Calculated properties

r²SCAN+rVV10 gives C₂₂H₁₆N₂ (#2) a single-crystal elastic constant C11 of 25.4 GPa, a single-crystal elastic constant C12 of 21.4 GPa, a single-crystal elastic constant C13 of 11.1 GPa, a single-crystal elastic constant C22 of 33.8 GPa, a single-crystal elastic constant C23 of 9.5 GPa and a single-crystal elastic constant C33 of 12.7 GPa.
r²SCAN predicts that La2Au6Al (P-3m1) has a single-crystal elastic constant C11 of 124 GPa, a single-crystal elastic constant C12 of 73.9 GPa, a single-crystal elastic constant C13 of 92.2 GPa, a single-crystal elastic constant C33 of 138 GPa, a single-crystal elastic constant C44 of 29.5 GPa and a single-crystal elastic constant C14 of 8.3 GPa.
r²SCAN gives Al₃Zn₅ (#65) a single-crystal elastic constant C44 of 13.1 GPa, a single-crystal elastic constant C55 of 10.0 GPa and a single-crystal elastic constant C66 of 10.9 GPa.
r²SCAN predicts that Rb2U3O8(IO3)4 (P-1) has a single-crystal elastic constant C45 of -1.0 GPa, a single-crystal elastic constant C46 of 1.0 GPa and a single-crystal elastic constant C56 of -4.0 GPa.
r²SCAN+U predicts that BCoO₃ (#2) has a single-crystal elastic constant C44 of 24.4 GPa, a single-crystal elastic constant C55 of 62.2 GPa, a single-crystal elastic constant C66 of 26.1 GPa, a single-crystal elastic constant C14 of -21.6 GPa, a single-crystal elastic constant C15 of -48.1 GPa and a single-crystal elastic constant C16 of 5.8 GPa.
r²SCAN+rVV10 gives C₁₄H₈Ag₂N₈ (#2) a single-crystal elastic constant C11 of 24.3 GPa, a single-crystal elastic constant C12 of 11.9 GPa, a single-crystal elastic constant C13 of 20.4 GPa, a single-crystal elastic constant C22 of 21.7 GPa, a single-crystal elastic constant C23 of 36.9 GPa and a single-crystal elastic constant C33 of 105 GPa.
r²SCAN predicts that Ca₂Ge₃Rh₄Sn (#115) has a single-crystal elastic constant C11 of 158 GPa, a single-crystal elastic constant C12 of 99.0 GPa, a single-crystal elastic constant C13 of 107 GPa, a single-crystal elastic constant C33 of 164 GPa, a single-crystal elastic constant C44 of 36.3 GPa and a single-crystal elastic constant C66 of 55.1 GPa.
r²SCAN+rVV10 gives C₁₃H₁₆N₂S (#2) a single-crystal elastic constant C44 of 5.3 GPa, a single-crystal elastic constant C55 of 6.4 GPa, a single-crystal elastic constant C66 of 7.2 GPa, a single-crystal elastic constant C14 of -0.6 GPa, a single-crystal elastic constant C15 of 1.9 GPa and a single-crystal elastic constant C16 of -1.8 GPa.
r²SCAN gives Ga₂MnTi₈ (#71) a single-crystal elastic constant C44 of 54.7 GPa, a single-crystal elastic constant C55 of 71.1 GPa and a single-crystal elastic constant C66 of 62.8 GPa.
r²SCAN gives Ti12In3Al (P4/mmm) a single-crystal elastic constant C11 of 107 GPa, a single-crystal elastic constant C12 of 94.9 GPa, a single-crystal elastic constant C13 of 91.3 GPa, a single-crystal elastic constant C33 of 111 GPa, a single-crystal elastic constant C44 of 87.4 GPa and a single-crystal elastic constant C66 of 80.3 GPa.
r²SCAN+rVV10 gives GeLa₆Sb₅ (#12) a single-crystal elastic constant C46 of 19.4 GPa.
r²SCAN gives AgBa₆Pt₂Rh (#146) a single-crystal elastic constant C15 of 1.8 GPa.